Calculated properties

* reaction MoO2(acac)2(g) + 2 N2H4(g) → Mo(s) + 4 HCN(g) + 6 CO(g) + 9 H2(g), acac: acetylacetonate: rev-vdW-DF2 (remark: this method missed its lab check, putting depositions too far uphill) electronic reaction energy 15.29 eV, reaction free energy with each gas at 1 bar (200 °C) 1.89 eV, reaction free energy with each gas at 1 bar (300 °C) -0.37 eV, reaction free energy with each gas at 1 bar (400 °C) -2.64 eV
* reaction Ir(CH2CHCH2)(CO)3(g) + 1/2 H2(g) → Ir(s) + CH3CHCH2(g) + 3 CO(g): r²SCAN+rVV10//rev-vdW-DF2 (remark: this method missed its lab check, putting depositions too far uphill) electronic reaction energy 1.48 eV, reaction free energy with each gas at 1 bar (200 °C) -0.37 eV, reaction free energy with each gas at 1 bar (300 °C) -0.74 eV, reaction free energy with each gas at 1 bar (400 °C) -1.10 eV
* reaction 1/2 [RhCl(PF3)2]2(g) + 1/2 HCHO(g) → Rh(s) + 2 PF3(g) + 1/2 CO(g) + HCl(g): rev-vdW-DF2 (remark: this method missed its lab check, putting depositions too far uphill) electronic reaction energy 1.26 eV, reaction free energy with each gas at 1 bar (200 °C) -0.80 eV, reaction free energy with each gas at 1 bar (300 °C) -1.18 eV, reaction free energy with each gas at 1 bar (400 °C) -1.56 eV
* reaction PtCl2(CO)2(g) + 2 SiH3CH3(g) → PtSi(s) + SiCl2(g) + 2 CO(g) + 3 H2(g) + 2 CH3(g): RPBE//rev-vdW-DF2 (remark: this method missed its lab check, putting depositions too far uphill) electronic reaction energy 3.96 eV, reaction free energy with each gas at 1 bar (200 °C) 0.35 eV, reaction free energy with each gas at 1 bar (300 °C) -0.31 eV, reaction free energy with each gas at 1 bar (400 °C) -0.96 eV
* reaction Ru(acac)2(CO)2(g) + 6 H2O(g) → Ru(s) + 12 CO(g) + 13 H2(g), acac: acetylacetonate: r²SCAN+rVV10//rev-vdW-DF2 (remark: this method missed its lab check, putting depositions too far uphill) electronic reaction energy 20.65 eV, reaction free energy with each gas at 1 bar (200 °C) 5.65 eV, reaction free energy with each gas at 1 bar (300 °C) 3.19 eV, reaction free energy with each gas at 1 bar (400 °C) 0.71 eV
* reaction NiCp(NO)(g) + 2 SiH4(g) → NiSi2(s) + CpH(g) + H2(g) + NH3(g) + H2O(g): rev-vdW-DF2 (remark: this method missed its lab check, putting depositions too far uphill) electronic reaction energy -4.63 eV, reaction free energy with each gas at 1 bar (200 °C) -4.78 eV, reaction free energy with each gas at 1 bar (300 °C) -4.90 eV, reaction free energy with each gas at 1 bar (400 °C) -5.01 eV
* Mo(C₆H₆)₂(g) + Si₂H₆(g) → MoSi₂(s) + 2 C₆H₆(g) + 3 H₂(g): r²SCAN+rVV10//rev-vdW-DF2 (remark: this method missed its lab check, putting depositions too far uphill) electronic reaction energy -3.45 eV, reaction free energy with each gas at 1 bar (200 °C) -5.16 eV, reaction free energy with each gas at 1 bar (300 °C) -5.50 eV, reaction free energy with each gas at 1 bar (400 °C) -5.84 eV
* reaction Ti(CH3)2Cp2(g) + 4 SiH3Cl(g) → TiSi2(s) + 2 SiCl2(g) + 6 C2H4(g) + 2 H2(g): r²SCAN+rVV10//rev-vdW-DF2 (remark: this method missed its lab check, putting depositions too far uphill) electronic reaction energy 4.25 eV, reaction free energy with each gas at 1 bar (200 °C) 0.79 eV, reaction free energy with each gas at 1 bar (300 °C) 0.04 eV, reaction free energy with each gas at 1 bar (400 °C) -0.70 eV
* reaction Ta(N(CH3)2)5(g) + 4 [Al(CH3)2Cl]2(g) + 2 H2(g) → Al3Ta(s) + Al(CH3)3(g) + 4 Al(CH3)Cl2(g) + 5 CH3NCH2(g) + 9 CH4(g): rev-vdW-DF2 (remark: this method missed its lab check, putting depositions too far uphill) electronic reaction energy 5.61 eV, reaction free energy with each gas at 1 bar (200 °C) -3.05 eV, reaction free energy with each gas at 1 bar (300 °C) -4.76 eV, reaction free energy with each gas at 1 bar (400 °C) -6.43 eV